Q: What does DFT-r2SCAN give for TiN [Fm-3m] (in tension along [110], other stresses relaxed) (remark: past the first instability in r2SCAN)?
A: The transverse strain ε⊥ orthogonal to [001] and the load under an applied tensile strain of 15% is -3.2 %, the transverse strain ε⊥ orthogonal to [001] and the load under an applied tensile strain of 17.5% is -3.5 %, the transverse strain ε⊥ orthogonal to [001] and the load under an applied tensile strain of 20% is -3.8 %, the transverse strain ε⊥ orthogonal to [001] and the load under an applied tensile strain of 22.5% is -4.2 %, the transverse strain ε⊥ orthogonal to [001] and the load under an applied tensile strain of 25% is -4.5 % and the transverse strain ε⊥ orthogonal to [001] and the load under an applied tensile strain of 27.5% is -4.6 %.

Q: What does DFT-r2SCAN give for Ge [Fd-3m] (in tension along [100], other stresses relaxed)?
A: The transverse strain ε_[010] under an applied tensile strain of 15% is -2.5 %, the transverse strain ε_[010] under an applied tensile strain of 17.5% is -2.8 %, the transverse strain ε_[010] under an applied tensile strain of 20% is -3.2 %, the transverse strain ε_[010] under an applied tensile strain of 22.5% is -3.5 %, the transverse strain ε_[010] under an applied tensile strain of 25% is -3.9 % and the transverse strain ε_[010] under an applied tensile strain of 27.5% is -4.4 %.

Task: estimate the DFT-r2SCAN result for LiTaO3 [R3c] (LiNbO3-type structure, in tension along [0001], other stresses relaxed) (remark: past the first instability in r2SCAN).
Answer: transverse strain ε_[2-1-10] under an applied tensile strain of 15% -2.9 %, transverse strain ε_[2-1-10] under an applied tensile strain of 17.5% -3.2 %, transverse strain ε_[2-1-10] under an applied tensile strain of 20% -3.2 %, transverse strain ε_[2-1-10] under an applied tensile strain of 22.5% -3.1 %, transverse strain ε_[2-1-10] under an applied tensile strain of 25% -3.0 % and transverse strain ε_[2-1-10] under an applied tensile strain of 27.5% -2.8 %

Task: estimate the DFT-r2SCAN result for an ordered alloy with Zn on 1 of 8 Al sites in AlN [P63mc] (wurtzite structure, neutral Al7ZnN8 cell of symmetry P3m1, in tension along [0001], other stresses relaxed).
Answer: transverse strain ε⊥ orthogonal to [2-1-10] and the load under an applied tensile strain of 15% -1.5 %, transverse strain ε⊥ orthogonal to [2-1-10] and the load under an applied tensile strain of 15.6% -1.5 % and transverse strain ε⊥ orthogonal to [2-1-10] and the load under an applied tensile strain of 15.9% -1.5 %

Q: What does DFT-r2SCAN give for Ru [P63/mmc] (in tension along [2-1-10], other stresses relaxed)?
A: The transverse strain ε_[0001] under an applied tensile strain of 1% is -0.2 %, the transverse strain ε_[0001] under an applied tensile strain of 2.5% is -0.5 %, the transverse strain ε_[0001] under an applied tensile strain of 5% is -1.0 %, the transverse strain ε_[0001] under an applied tensile strain of 7.5% is -1.5 %, the transverse strain ε_[0001] under an applied tensile strain of 10% is -2.1 % and the transverse strain ε_[0001] under an applied tensile strain of 12.5% is -2.9 %.

Task: estimate the DFT-r2SCAN result for Mo [Im-3m] (under a constant hydrostatic tension of 2 GPa, in tension along [111], other stresses relaxed, stress and strain counted from the hydrostatic state) (remark: past the first instability in r2SCAN).
Answer: transverse strain ε⊥ orthogonal to [1-10] and the load under an applied tensile strain of 22.5% -5.9 %, transverse strain ε⊥ orthogonal to [1-10] and the load under an applied tensile strain of 25% -6.5 % and transverse strain ε⊥ orthogonal to [1-10] and the load under an applied tensile strain of 27.5% -7.2 %

Task: estimate the DFT-r2SCAN result for InP [F-43m] (under a constant hydrostatic pressure of 8 GPa, in tension along [100], other stresses relaxed, stress and strain counted from the hydrostatic state).
Answer: transverse strain ε⊥ orthogonal to [010] and the load under an applied tensile strain of 15% -5.2 % and transverse strain ε⊥ orthogonal to [010] and the load under an applied tensile strain of 17.5% -5.9 %

Task: estimate the DFT-r2SCAN result for PtAl2 [Fm-3m] (fluorite-type structure, in tension along [100], other stresses relaxed) (remark: past the first instability in r2SCAN).
Answer: transverse strain ε⊥ orthogonal to [010] and the load under an applied tensile strain of 10% -3.7 %, transverse strain ε⊥ orthogonal to [010] and the load under an applied tensile strain of 12.5% -4.6 %, transverse strain ε⊥ orthogonal to [010] and the load under an applied tensile strain of 15% -5.5 %, transverse strain ε⊥ orthogonal to [010] and the load under an applied tensile strain of 17.5% -6.3 %, transverse strain ε⊥ orthogonal to [010] and the load under an applied tensile strain of 20% -7.0 % and transverse strain ε⊥ orthogonal to [010] and the load under an applied tensile strain of 22.5% -7.7 %

Task: estimate the DFT-r2SCAN result for Cu [Fm-3m] (in compression along [110], other stresses relaxed).
Answer: lateral strain in the [001] direction at 0.8% axial compression 0.6 %, lateral strain in the [001] direction at 2% axial compression 1.6 %, lateral strain in the [001] direction at 4% axial compression 3.0 % and lateral strain in the [001] direction at 6% axial compression 4.5 %

Q: What does DFT-r2SCAN give for O2 Si1 [P3121] (α-quartz structure, in compression along [10-10], other stresses relaxed)?
A: The lateral strain in the [-12-10] direction at 12% axial compression is 2.0 %, the lateral strain in the [-12-10] direction at 14% axial compression is 2.4 %, the lateral strain in the [-12-10] direction at 16% axial compression is 2.8 %, the lateral strain in the [-12-10] direction at 18% axial compression is 3.2 %, the lateral strain in the [-12-10] direction at 20% axial compression is 3.6 % and the lateral strain in the [-12-10] direction at 22% axial compression is 4.2 %.

Task: estimate the DFT-r2SCAN result for Si2 W1 [I4/mmm] (C11b structure, under a constant hydrostatic pressure of 4 GPa, in tension along [001], other stresses relaxed, stress and strain counted from the hydrostatic state).
Answer: transverse strain ε⊥ orthogonal to [100] and the load under an applied tensile strain of 1% -0.2 %, transverse strain ε⊥ orthogonal to [100] and the load under an applied tensile strain of 2.5% -0.4 %, transverse strain ε⊥ orthogonal to [100] and the load under an applied tensile strain of 5% -0.9 % and transverse strain ε⊥ orthogonal to [100] and the load under an applied tensile strain of 7.5% -1.3 %

Task: estimate the DFT-r2SCAN result for Si3N4 [P63/m] (β-Si3N4-type structure, in compression along [2-1-10], other stresses relaxed) (remark: the structure may change to another form before the highest stress).
Answer: lateral strain in the [0001] direction at 18.5% axial compression 4.4 %, lateral strain in the [0001] direction at 19% axial compression 4.6 %, lateral strain in the [0001] direction at 20% axial compression 5.1 %, lateral strain in the [0001] direction at 22% axial compression 6.2 %, lateral strain in the [0001] direction at 24% axial compression 7.3 % and lateral strain in the [0001] direction at 25% axial compression 8.0 %

Q: What does DFT-r2SCAN give for Al [Fm-3m] (under a constant hydrostatic tension of 2 GPa, in tension along [111], other stresses relaxed, stress and strain counted from the hydrostatic state)?
A: The transverse strain ε⊥ orthogonal to [1-10] and the load under an applied tensile strain of 15% is -2.5 %.

Q: What does DFT-r2SCAN give for Al3 Ta1 [I4/mmm] (D022 structure, in tension along [001], other stresses relaxed) (remark: past the first instability in r2SCAN)?
A: The transverse strain ε⊥ orthogonal to [100] and the load under an applied tensile strain of 17.5% is -1.5 %, the transverse strain ε⊥ orthogonal to [100] and the load under an applied tensile strain of 20% is -1.6 %, the transverse strain ε⊥ orthogonal to [100] and the load under an applied tensile strain of 22.5% is -1.7 %, the transverse strain ε⊥ orthogonal to [100] and the load under an applied tensile strain of 25% is -1.8 %, the transverse strain ε⊥ orthogonal to [100] and the load under an applied tensile strain of 27.5% is -1.9 % and the transverse strain ε⊥ orthogonal to [100] and the load under an applied tensile strain of 30% is -2.0 %.

Q: What does DFT-r2SCAN give for As1 B1 [F-43m] (in tension along [111], other stresses relaxed)?
A: The transverse strain ε⊥ orthogonal to [1-10] and the load under an applied tensile strain of 15% is -0.7 %, the transverse strain ε⊥ orthogonal to [1-10] and the load under an applied tensile strain of 16.2% is -0.7 % and the transverse strain ε⊥ orthogonal to [1-10] and the load under an applied tensile strain of 17.5% is -0.7 %.

Q: What does DFT-r2SCAN give for Al2 O3 [R-3c] (corundum-type structure, in tension along [2-1-10], other stresses relaxed)?
A: The transverse strain ε_[01-10] under an applied tensile strain of 1% is -0.3 %, the transverse strain ε_[01-10] under an applied tensile strain of 2.5% is -0.7 %, the transverse strain ε_[01-10] under an applied tensile strain of 5% is -1.2 %, the transverse strain ε_[01-10] under an applied tensile strain of 7.5% is -1.7 %, the transverse strain ε_[01-10] under an applied tensile strain of 10% is -2.1 % and the transverse strain ε_[01-10] under an applied tensile strain of 12.5% is -2.5 %.

Task: estimate the DFT-r2SCAN result for Au [Fm-3m] (in tension along [110], other stresses relaxed).
Answer: transverse strain ε_[001] under an applied tensile strain of 7.5% -6.0 %

Task: estimate the DFT-r2SCAN result for Ir [Fm-3m] (under a constant hydrostatic tension of 2 GPa, in tension along [100], other stresses relaxed, stress and strain counted from the hydrostatic state) (remark: past the first instability in r2SCAN).
Answer: transverse strain ε⊥ orthogonal to [010] and the load under an applied tensile strain of 27.5% -5.4 % and transverse strain ε⊥ orthogonal to [010] and the load under an applied tensile strain of 30% -5.8 %

Q: What does DFT-r2SCAN give for As1 Ga1 [F-43m] (in compression along [111], other stresses relaxed)?
A: The lateral strain in the [1-10] direction at 0.8% axial compression is 0.1 %, the lateral strain in the [1-10] direction at 2% axial compression is 0.4 %, the lateral strain in the [1-10] direction at 4% axial compression is 0.8 %, the lateral strain in the [1-10] direction at 6% axial compression is 1.3 %, the lateral strain in the [1-10] direction at 8% axial compression is 1.7 % and the lateral strain in the [1-10] direction at 10% axial compression is 2.3 %.

Q: What does DFT-r2SCAN give for N1 Ta1 [P-6m2] (WC-type structure, under a constant hydrostatic pressure of 4 GPa, in tension along [0001], other stresses relaxed, stress and strain counted from the hydrostatic state)?
A: The transverse strain ε_[2-1-10] under an applied tensile strain of 1% is -0.2 %, the transverse strain ε_[2-1-10] under an applied tensile strain of 2.5% is -0.4 %, the transverse strain ε_[2-1-10] under an applied tensile strain of 5% is -0.8 %, the transverse strain ε_[2-1-10] under an applied tensile strain of 7.5% is -1.1 %, the transverse strain ε_[2-1-10] under an applied tensile strain of 10% is -1.3 % and the transverse strain ε_[2-1-10] under an applied tensile strain of 12.5% is -1.6 %.

Q: What does DFT-PBEsol give for Fe [Im-3m] (in tension along [100], other stresses relaxed)?
A: The transverse strain ε⊥ orthogonal to [010] and the load under an applied tensile strain of 1% is -0.4 %, the transverse strain ε⊥ orthogonal to [010] and the load under an applied tensile strain of 2.5% is -0.9 %, the transverse strain ε⊥ orthogonal to [010] and the load under an applied tensile strain of 5% is -1.7 %, the transverse strain ε⊥ orthogonal to [010] and the load under an applied tensile strain of 7.5% is -2.5 %, the transverse strain ε⊥ orthogonal to [010] and the load under an applied tensile strain of 10% is -3.3 % and the transverse strain ε⊥ orthogonal to [010] and the load under an applied tensile strain of 12.5% is -4.1 %.

Task: estimate the DFT-r2SCAN result for C [Fd-3m] (under a constant hydrostatic pressure of 8 GPa, in tension along [100], other stresses relaxed, stress and strain counted from the hydrostatic state).
Answer: transverse strain ε_[010] under an applied tensile strain of 30% 0.9 %, transverse strain ε_[010] under an applied tensile strain of 32.5% 1.3 %, transverse strain ε_[010] under an applied tensile strain of 35% 1.7 %, transverse strain ε_[010] under an applied tensile strain of 37.5% 2.2 %, transverse strain ε_[010] under an applied tensile strain of 40% 2.6 % and transverse strain ε_[010] under an applied tensile strain of 42.5% 2.9 %

Q: What does DFT-r2SCAN give for Ga2 O3 [C2/m] (β-gallia-type structure, axes b < c < a, β = 104°, in compression along [010], other stresses relaxed)?
A: The lateral strain in the [100] direction at 0.8% axial compression is 0.4 %, the lateral strain in the [100] direction at 2% axial compression is 1.0 %, the lateral strain in the [100] direction at 4% axial compression is 2.0 %, the lateral strain in the [100] direction at 6% axial compression is 3.1 %, the lateral strain in the [100] direction at 8% axial compression is 4.2 % and the lateral strain in the [100] direction at 10% axial compression is 5.2 %.

Task: estimate the DFT-r2SCAN result for Al1 Ti1 [P4/mmm] (L10 structure, in tension along [001], other stresses relaxed).
Answer: transverse strain ε⊥ orthogonal to [100] and the load under an applied tensile strain of 1% -0.3 %, transverse strain ε⊥ orthogonal to [100] and the load under an applied tensile strain of 2.5% -0.8 %, transverse strain ε⊥ orthogonal to [100] and the load under an applied tensile strain of 5% -1.5 %, transverse strain ε⊥ orthogonal to [100] and the load under an applied tensile strain of 7.5% -2.1 %, transverse strain ε⊥ orthogonal to [100] and the load under an applied tensile strain of 10% -2.8 % and transverse strain ε⊥ orthogonal to [100] and the load under an applied tensile strain of 12.5% -3.3 %

Q: What does DFT-r2SCAN give for Co1 Si2 [Fm-3m] (fluorite-type structure, in tension along [100], other stresses relaxed) (remark: run without spin, though a magnetic state lies lower at the highest stress; past the first instability in r2SCAN)?
A: The transverse strain ε_[010] under an applied tensile strain of 60% is -10.1 %, the transverse strain ε_[010] under an applied tensile strain of 62.5% is -10.2 % and the transverse strain ε_[010] under an applied tensile strain of 65% is -10.4 %.

Task: estimate the DFT-r2SCAN result for Ru1 Si1 [Pm-3m] (in tension along [111], other stresses relaxed) (remark: past the first instability in r2SCAN).
Answer: transverse strain ε_[1-10] under an applied tensile strain of 10% -2.9 %, transverse strain ε_[1-10] under an applied tensile strain of 12.5% -3.4 %, transverse strain ε_[1-10] under an applied tensile strain of 15% -4.0 %, transverse strain ε_[1-10] under an applied tensile strain of 17.5% -4.6 %, transverse strain ε_[1-10] under an applied tensile strain of 20% -5.1 % and transverse strain ε_[1-10] under an applied tensile strain of 22.5% -5.7 %

Task: estimate the DFT-r2SCAN result for Si [Fd-3m] (under a constant hydrostatic pressure of 8 GPa, in tension along [100], other stresses relaxed, stress and strain counted from the hydrostatic state).
Answer: transverse strain ε_[010] under an applied tensile strain of 1% -0.3 %, transverse strain ε_[010] under an applied tensile strain of 2.5% -0.8 %, transverse strain ε_[010] under an applied tensile strain of 5% -1.5 %, transverse strain ε_[010] under an applied tensile strain of 7.5% -2.1 %, transverse strain ε_[010] under an applied tensile strain of 10% -2.7 % and transverse strain ε_[010] under an applied tensile strain of 12.5% -3.3 %

Task: estimate the DFT-r2SCAN result for NiAl [Pm-3m] (in tension along [111], other stresses relaxed).
Answer: transverse strain ε⊥ orthogonal to [1-10] and the load under an applied tensile strain of 1% -0.2 %, transverse strain ε⊥ orthogonal to [1-10] and the load under an applied tensile strain of 2.5% -0.5 %, transverse strain ε⊥ orthogonal to [1-10] and the load under an applied tensile strain of 5% -1.0 %, transverse strain ε⊥ orthogonal to [1-10] and the load under an applied tensile strain of 7.5% -1.4 %, transverse strain ε⊥ orthogonal to [1-10] and the load under an applied tensile strain of 10% -1.9 % and transverse strain ε⊥ orthogonal to [1-10] and the load under an applied tensile strain of 12.5% -2.4 %

Task: estimate the DFT-r2SCAN result for CdTe [F-43m] (in tension along [100], other stresses relaxed).
Answer: transverse strain ε⊥ orthogonal to [010] and the load under an applied tensile strain of 30% -8.7 %

Q: What does DFT-r2SCAN give for Ba1 O3 Ti1 [P4mm] (tetragonal perovskite structure, in tension along [110], other stresses relaxed) (remark: in r2SCAN the structure is unstable, or nearly so, even before it's strained)?
A: The transverse strain ε_[001] under an applied tensile strain of 15% is -6.4 %, the transverse strain ε_[001] under an applied tensile strain of 17.5% is -6.9 %, the transverse strain ε_[001] under an applied tensile strain of 20% is -7.4 %, the transverse strain ε_[001] under an applied tensile strain of 22.5% is -7.8 %, the transverse strain ε_[001] under an applied tensile strain of 25% is -8.2 % and the transverse strain ε_[001] under an applied tensile strain of 27.5% is -8.3 %.

Q: What does r2SCAN+rVV10 give for B1 N1 [P63/mmc] (layered hexagonal structure, in tension along [0001], other stresses relaxed)?
A: The transverse strain ε⊥ orthogonal to [2-1-10] and the load under an applied tensile strain of 15% is 0.0 %, the transverse strain ε⊥ orthogonal to [2-1-10] and the load under an applied tensile strain of 17.5% is 0.0 % and the transverse strain ε⊥ orthogonal to [2-1-10] and the load under an applied tensile strain of 20% is 0.0 %.

Q: What does DFT-r2SCAN give for Si2 Ti1 [Fddd] (C54 structure, axes b < a < c, in tension along [001], other stresses relaxed) (remark: past the first instability in r2SCAN)?
A: The transverse strain ε_[100] under an applied tensile strain of 25% is -2.9 %.